Calculated properties

When Ra2MgCaSe4 (space group P2/m) is calculated with PET-MAD-S 1.6+D3(BJ) (machine-learned potential) (remark: without LO-TO splitting), the ω_max(Γ) is 242 cm⁻¹. When CaSc2Ir3 (space group P4/mmm) is calculated with PET-OMat-S (machine-learned potential) (remark: without LO-TO splitting), the ω_max(Γ) is 310 cm⁻¹. We ran PBEsol on CsRbLi2Te2 (space group P4mm) (remark: without LO-TO splitting) and found that its ω_max(Γ) is 316 cm⁻¹. When ZnGaAlS2O2 (space group C2) (+1% biaxial strain parallel to (001)) is calculated with PBEsol (remark: without LO-TO splitting), the ω_max(Γ) is 675 cm⁻¹. We ran MACE-MPA-0 (machine-learned potential) on CdPbTe2 (space group R3m) (remark: without LO-TO splitting) and found that its ω_max(Γ) is 143 cm⁻¹. We ran SevenNet-l3i5 (machine-learned potential) on LaGaIn2O6 (space group R-3) (remark: without LO-TO splitting) and found that its ω_max(Γ) is 563 cm⁻¹. We ran PET-MAD-S 1.6 (machine-learned potential) on Ga2AlBP4 (space group P3m1) (-1.5% biaxial strain parallel to (10-10)) (remark: without LO-TO splitting) and found that its ω_max(Γ) is 715 cm⁻¹. We ran r2SCAN on CuZn3Te4 (space group P-43m) (+1% biaxial strain parallel to (110)) (remark: without LO-TO splitting) and found that its ω_max(Γ) is 178 cm⁻¹.